With HISS, we obtain for the (110) facet of triclinic gadolinium copper oxide (Gd3CuO6) (P-1, triclinic) (11.8 Å film) (remark: doubtful: the cells may differ in a second way, such as a distortion that only some of them made, so their differences needn't come from the stated change) a theoretical Eg of 2.57 eV.

Calculations on a slab model of the (100) surface of MgScHf intermetallic (about 8 Å thick, with In for the outermost Mg) with DFT (PBEsol) yield a density of electronic states g(E) within roughly 0.2 eV on either side of the Fermi level of 1.184 states/eV per atom.

Calculations on the As_S defect in monoclinic radium sulfide (RaS2) (C2/c, monoclinic) (1 in 16) with r2SCAN meta-GGA yield a substitutional energy of 1.77 eV.

Calculations on ZrTiNb2Ge2 (Fmm2) with DFT-LDA yield a density of electronic states g(E) within roughly 0.4 eV on either side of the Fermi level of 0.575 states/eV per atom.

Calculations on a neutral O interstitial in Rb4CuSi2O7 (P-1) (28-atom cell) with HSE06 hybrid DFT yield a theoretical maximum gap around the Fermi energy of 3.733 eV, a theoretical ε(lowest unoccupied) − ε(highest occupied) of 3.733 eV, a net spin magnetic moment per cell of 2 μ_B and a largest single-site spin moment (m_max) of 0.690 μ_B.

Calculations on a free-standing 2D crystal of GeS with r2SCAN meta-GGA (remark: doubtful) yield an electron affinity χ of 3.92 eV.

Calculations on the (11-20) facet of rhombohedral Sr2LaRh intermetallic (R3m, rhombohedral) (10.4 Å film) with HSE06 hybrid DFT yield a work function Φ of 2.49 eV.

With mBEEF, we obtain for the (11-20) surface of KIrS2 (R-3m) (3.7 Å film) a work function Φ of 2.88 eV.

With r2SCAN meta-GGA, we obtain for the H_i^× defect in orthorhombic cesium gallium phosphide (CsGaP) (Immm, orthorhombic) (30-atom cell) a density of electronic states g(E) within roughly 0.4 eV on either side of the Fermi level of 0.164 states/eV per atom.

Calculations on rhombohedral magnesium bismuth telluride (MgBi2Te4) (R-3m, rhombohedral) with PET-OMat-S+D3(BJ) (machine-learned potential) yield an E_form of -0.40 eV atom⁻¹.

With r2SCAN meta-GGA, we obtain for the (100) facet of orthorhombic iridium silicide (Ir2Si) (Pnma, orthorhombic) (13.1 Å film) a density of electronic states g(E) within roughly 0.2 eV on either side of the Fermi level of 0.553 states/eV per atom.

Calculations on the (100) facet of orthorhombic barium calcium sulfide (Ba2CaS3) (Immm, orthorhombic) (8.6 Å film) with DFT (PBEsol) yield an E_surf of 0.74 J/m^2.